Computed values

PBEsol on HSE06 geometries gives a Hᵢ center in monoclinic ZrO₂ in No. 14 (charge 0, spin 1/2, about C1 symmetry, nucleus: Zr with 7 O at 2.05 to 2.30 Å, 5.71 Å from the atom with the most spin) (remark: hardly checked against measurements for such a metal; this charge is never the stable one; the orbital term is left out, and may be large; the isotropic part lacks core polarization) a b(⁹¹Zr) (axial hf coupling, A∥ = a + 2b) of 0.57 MHz.
r2SCAN on HSE06 geometries gives an Al_Zr center in hafnium zirconium oxide HfZrO₄ in No. 7 (polar orthorhombic phase, Hf and Zr in alternate (001) planes, charge 0, spin 1/2, about C1 symmetry, nucleus: Zr with 7 O at 2.00 to 2.47 Å, 2.47 Å from the atom with the most spin) (remark: a lower, rearranged state exists; the isotropic part lacks core polarization; in a test radical the isotropic part was over 25% off the all-electron value) a b(⁹¹Zr) (axial hf coupling, A∥ = a + 2b) of -0.23 MHz.